Computed values

PBEsol predicts that aluminum-site cobalt (CoAl) in AlSb (q = -1, spin state 2S = 3) (remark: its small supercell probably lowers the symmetry) has a minimum principal value of the onsite force-constant tensor Φ_ii of the cobalt atom of 8.8 eV/Å², a Co self-force constant in the principal direction of intermediate stiffness of 8.8 eV/Å² and a maximum principal value of the onsite force-constant tensor Φ_ii of the cobalt atom of 8.9 eV/Å².
HSE06 gives gallium-site cobalt (CoGa) in GaN (in the q = +2 charge state) (remark: from a small supercell, whose images affect the defect strongly) a minimum principal value of the onsite force-constant tensor Φ_ii of the cobalt atom of 25.4 eV/Å², a Co self-force constant in the principal direction of intermediate stiffness of 26.0 eV/Å² and a maximum principal value of the onsite force-constant tensor Φ_ii of the cobalt atom of 26.0 eV/Å².